According to rev-vdW-DF2, H2Cd2O3 [P-3m1, trigonal] has an elastic constant C33 of 76.18 GPa, an elastic constant C44 of 7.05 GPa and a Poisson's ratio (Hill average) of 0.355.

According to LDA, cesium rhenium fluoride (Cs2ReF6) [P-3m1, trigonal] (+1.5% equibiaxial strain in (0001)) has a largest spin moment on one atom of 2.285 μB.

According to HSE06, vanadium nickel phosphide (V6NiP) [P-3, trigonal] (remark: doubtful: it includes the strain energy of another functional's geometry) has an energy of formation of -0.44 eV/atom.

At the PET-OMat-S (machine-learned potential) level, intermetallic NbMo2Ni [R-3m, rhombohedral] shows an energy of formation of 0.30 eV/atom.